Calculations on C$_{5}$Si$_{4}$Zr (space group I$\bar{4}$, #82) with PBE yield a cell volume per atom of 12 Å³ per atom.